Within r2SCAN+rVV10, the etch step (*O)2Si(OH)2 + H2O(g) → (*O)Si(OH)3 + *OH (H2O breaking the Si-O back bond; once the site has reacted with 1 H2O) on α-cristobalite SiO2(101) with 4.9 NH2 per nm² (1.63 nm² cell) (remark: the surface is metastable, as it has a lower form; charges from the smooth valence density) is found to have an AIM atomic charge of the reacting Si at the TS geometry of 3.23 e and an AIM atomic charge of the reacting H at the TS geometry of 0.67 e.
The etch step (*N)2SiF2 + HF(g) + NH3(g) → (*N)SiF3 + *NH + NH3(g) (HF breaking the Si-N back bond, with NH3 as the proton's relay; once the site has reacted with 1 HF; the site also has a dative bond to *NH2) on F/NH-terminated β-Si3N4(0001) (6.0 F/nm², 6.0 NH/nm²) (periodic slab with a lateral area of 1.50 nm²) was studied in r2SCAN+rVV10 (remark: charges from the smooth valence density), where its AIM atomic charge of the reacting Si at the TS geometry equals 3.17 e and its AIM atomic charge of the reacting F at the TS geometry equals -0.78 e.